Computed values

At the HSE06 level, tetragonal GaCu2TiLa in I-4m2 shows an elastic stiffness constant C33 of 114.9 GPa, an elastic stiffness constant C44 of 42.92 GPa, a Poisson's ratio (Hill) of 0.326, a polycrystalline longitudinal elastic wave velocity v_l of 4.413 km s⁻¹, a v_t (polycrystal) of 2.241 km s⁻¹ and a Debye temperature from elastic wave velocities of 280.5 K.

According to PBEsol, trigonal Al3CuTi in P3m1 has an elastic stiffness constant C33 of 199.1 GPa, an elastic stiffness constant C44 of 48.82 GPa, a Drude ħω_p (rms average over x, y and z) of 4.460 eV, a free-carrier plasma energy in the ab plane of 3.503 eV, a bare c-axis plasma frequency ω_p,c of 5.928 eV and a product of resistivity and electron mean free path, averaged over directions of 11.52 10⁻¹⁶ Ω m².

According to PBEsol, tetragonal Zn2Rh4HfSi in P4/mmm has an elastic stiffness constant C33 of 276.9 GPa, an elastic stiffness constant C44 of 100.0 GPa, a Poisson's ratio (Hill) of 0.326, a polycrystalline longitudinal elastic wave velocity v_l of 5.440 km s⁻¹, a v_t (polycrystal) of 2.766 km s⁻¹ and a Debye temperature from elastic wave velocities of 385.2 K.

According to PBEsol, TaAlN in P4/nmm has an elastic stiffness constant C33 of 130.0 GPa, an elastic stiffness constant C44 of 21.06 GPa and a Poisson's ratio (Hill) of 0.316.